Calculated properties

hybrid DFT (HSE06) gives beta-In2Se3 in R-3m a HSE06 Fermi surface complexity factor for electrons of 10.6, a smallest principal electron effective mass (HSE06) of 0.24 mₑ, an effective mass m* of electrons along the axis of largest mass from the HSE06 hybrid functional of 8.79 mₑ, a minimum same-k energy spacing from the lowest conduction band to the next near the conduction band minimum in HSE06 of 2.5 eV, an assured electron complexity factor (HSE06) of 10.6 and an assured electron DOS mass m_de calculated with the HSE06 hybrid functional of 1.75 mₑ.